Calculated properties

crystal & space group & system & functional & remark & result \\
\hline
ζ′-Au5Sn & - & Li on the Au site (next to 10 Au and 2 Sn), 1-in-20 replacement & DFT (r2SCAN) & - & ΔE_sub -1.4 eV \\
indium tantalate (InTaO4) & I41md & neutral Ta-on-In antisite defect, 24-atom supercell & DFT (LDA) & doubtful: the moment doesn't fit the electron count, so bands are partly filled on this k-mesh & cell spin magnetic moment 0.760 μ_B; highest spin magnetic moment among all atomic sites 0.284 μ_B \\
Pt3Au & Pmmm & (110) surface, 4.6 Å film & DFT (PBEsol) & - & specific surface energy 1.7 J/m² \\
Ba2TiO4 & P21/c & In substituting for Ti, 1 in 4 & RS-DDH & - & calculated E_gap (HOMO-LUMO) 3.075 eV; cell spin magnetic moment 1 μ_B; highest spin magnetic moment among all atomic sites 0.558 μ_B \\